Calculated properties

Bi1 O4 Re1 [Cmcm], (111) facet | r²SCAN | work function φ: 4.50 eV
As1 Ni1 Y1 [P6<sub>3</sub>/mmc], (10-14) facet, spin-restricted | GGA-PBEsol | work function φ: 3.45 eV